First-principles data

Compound & Case & Functional & Remark & E_bind (> 0 if bound) relative to interstitial F 5.4 Å into amorphous SiO2, EF at VBM (a-InGaZnO4) [eV] & Energy to release F to an interstitial site 5.4 Å into amorphous SiO2, Fermi level at mid-gap of amorphous InGaZnO4 [eV] & Eb (positive if bound) vs. interstitial F 5.4 Å into amorphous SiO2, EF at the conduction band minimum of amorphous InGaZnO4 [eV] \\
\hline
model 2 of the a-SiO2/a-InGaZnO4 interface with a nearby O vacancy and added F & 5.7 Å into the amorphous SiO2 from interface 1 & r²SCAN & one site in one model; not checked against measurements & 3.52 & 4.28 & 3.23 \\